DFT results

Task: estimate the DFT-PBEsol result for InGa₄NAs₄ in R3m (remark: without LO-TO splitting).
Answer: top zone-centre optical mode 561 cm^-1